r2SCAN+rVV10 gives a loss peak (mostly the antisymmetric Si-H stretch of SiH2 bonded to I and O) in the infrared difference spectrum (after less before, reacting groups only, field normal to the surface, 20 cm-1 line width) of the step O-SiH2I* + H2O → O-SiH2(OH)* + HI (earlier: SiH2I2 binds at O-H and loses I as HI) on α-cristobalite SiO2(101) surface with 4.9 single silanol groups per nm² (simulation cell of 1.6 nm²) (remark: not checked against measurements; the product may have lower forms) a per-cell reduction in infrared intensity I_IR, from peak height as a single-line equivalent of 7.3 km/mol.

r2SCAN+rVV10 predicts that a loss peak (mostly the Si-H stretch of SiH bonded to three Si) in the infrared difference spectrum (after less before, reacting groups only, field normal to the surface, 20 cm-1 line width) of the step Si-H* + SiCl4 → Si-SiCl3* + HCl on 2×1-reconstructed (100) face of silicon with one hydrogen atom chemisorbed on every dimer atom (simulation cell of 1.2 nm²) (remark: not checked against measurements; this method's intensities are noisy on Si and Ge, and weak ones by twofold or more; the product may have lower forms) has a per-cell reduction in infrared intensity I_IR, from peak height as a single-line equivalent of 74 km/mol.

r2SCAN+rVV10 predicts that a loss peak (mostly the scissor of NH2 bonded to Si) in the infrared difference spectrum (after less before, reacting groups only, field normal to the surface, 20 cm-1 line width) of the step N-H* + SiMe2(NMe2)2 → N-SiMe(NMe2)2* + CH4 on β-Si3N4(0001) with 6.0 NH2 and 6.0 NH per nm² (1.5 nm² cell) (remark: not checked against measurements; the product may have lower forms) has a per-cell reduction in infrared intensity I_IR, from peak height as a single-line equivalent of 56 km/mol.

r2SCAN+rVV10 predicts that a loss peak (mostly the O-H stretch of OH bonded to two Zr; the lower in wavenumber of 2 such) in the infrared difference spectrum (after less before, reacting groups only, field normal to the surface, 20 cm-1 line width) of the step O-H* + MoO2Cl2 → O-MoO2Cl* + HCl on hydroxylated (-111) surface of monoclinic ZrO2 with 4.5 bridging OH groups per nm² (simulation cell of 1.3 nm²) (remark: not checked against measurements; the product may have lower forms) has a per-cell reduction in infrared intensity I_IR, from peak height as a single-line equivalent of 5.0 km/mol.

r2SCAN+rVV10 predicts that a loss peak (mostly the Ge-H stretch of GeH bonded to three Ge) in the infrared difference spectrum (after less before, reacting groups only, field normal to the surface, 20 cm-1 line width) of the step PH3(g) → PH2* + H* (at two bonded surface atoms (bare Ge and bare Ge)) on otherwise H-covered Ge(110) (1.4 nm² cell) (remark: not checked against measurements; this method's intensities are noisy on Si and Ge, and weak ones by twofold or more; the product may have lower forms) has a per-cell reduction in infrared intensity I_IR, from peak height as a single-line equivalent of 11 km/mol.

r2SCAN+rVV10 gives a loss peak (mostly the O-H stretch of OH bonded to two Al; the lower in wavenumber of 2 such) in the infrared difference spectrum (after less before, reacting groups only, field normal to the surface, 20 cm-1 line width) of the step O-H* + SiMe3Cl → O-SiMe3* + HCl on hydroxylated α-Al2O3(0001) (15.3 bridging OH/nm²) (simulation cell of 1.4 nm²) (remark: not checked against measurements; the product may have lower forms) a per-cell reduction in infrared intensity I_IR, from peak height as a single-line equivalent of 7.1 km/mol.